DFT results

| Formula | Symmetry | System | Functional | Remark | Result |
|---|---|---|---|---|---|
| LaPdIn₄ | #63 | - | HISS | - | density of states N(E) averaged over approximately EF ± 0.4 eV 0.277 states/eV per atom |
| IrRhZnAl | F-43m | - | DFT-PBEsol | - | bulk elastic modulus 228 GPa |
| Co₂Al₅ | #194 | rhodium incorporated on the cobalt sublattice (6-fold site), 1 in every 8 substituted | r²SCAN+rVV10 | doubtful: the average over energy may be far from the value at the Fermi level itself, and can even change the other way | density of states N(E) averaged over approximately EF ± 0.4 eV 0.242 states/eV per atom |
| Ba₃FeTa₂O₉ | #164 | neutral barium vacancy defect (site 1 of 2), 30-atom simulation cell | PBEsol+DMFT | - | largest screened d-shell local moment in the paramagnetic phase 4.734 Bohr magnetons; largest instantaneous d-electron local moment 4.759 Bohr magnetons |
| Mg₆Ir₂Rh | #164 | (0001) face, film thickness 8.4 Å | PBEsol+DMFT | - | calculated band gap Eg 0.00 eV |
| HfCrS₂Te₂ | #10 | two-dimensional (2D) nanosheet, layer count 1 | DFT-HSE06 | - | largest on-site spin moment 3.050 Bohr magnetons |
| K₂AuAgO₄ | #38 | (010) face, film thickness 8.6 Å | DFT-PBEsol | - | ionisation energy 3.86 eV |
| V₆WSi | #200 | - | r²SCAN+SOC | - | density of states N(E) averaged over approximately EF ± 0.4 eV 0.879 states/eV per atom |
| Hf4Cr2CN5 | P-3m1 | - | DFT-r2SCAN | - | density of states N(E) averaged over approximately EF ± 0.4 eV 0.250 states/eV per atom; DOS spin polarization near EF -13.65 %; largest on-site spin moment 2.507 Bohr magnetons |
| Ba5Ca | Amm2 | neutral Ca-on-Ba antisite (site 1 of 5), 36-atom cell | DFT-r2SCAN | - | density of states N(E) averaged over approximately EF ± 0.4 eV 1.625 states/eV per atom |
| Ba₂RuIrGa₆ | #225 | aluminum incorporated on the gallium sublattice, 1 in every 24 substituted | DFT-r2SCAN | - | density of states N(E) averaged over approximately EF ± 0.4 eV 0.351 states/eV per atom |
| NbVI₆ | #162 | neutral iodine interstitial, 24-atom simulation cell | r²SCAN+D3(BJ) | doubtful: the moment doesn't fit the electron count, so bands are partly filled on this k-mesh | total spin moment per cell 5.386 Bohr magnetons; largest on-site spin moment 2.479 Bohr magnetons |
| HgZn₅S₅Se | #156 | tellurium incorporated on the sulfur sublattice (site 5 of 5), 1 in every 20 substituted | vdW-DF2 | doubtful: it includes the strain energy of another functional's geometry | substitutional energy 1.24 eV |
| Mg₃HgTe₄ | #215 | indium incorporated on the mercury sublattice, 1 in every 4 substituted | DFT-HSE06 | - | calculated largest eigenvalue gap in the neighborhood of the Fermi level 1.426 eV; largest on-site spin moment 0.152 Bohr magnetons |
| TaNbMoP₃ | #38 | (010) face, film thickness 4.9 Å | DFT-PBEsol | doubtful: the cells may differ in a second way, such as a distortion that only some of them made, so their differences needn't come from the stated change | density of states N(E) averaged over approximately EF ± 0.2 eV 0.748 states/eV per atom |
| Mo2CrRuN4 | P3m1 | neutral Ru vacancy, 32-atom cell, from the pure elements | r²SCAN-L | doubtful: it includes the strain energy of another functional's geometry | ΔEf -2.48 eV |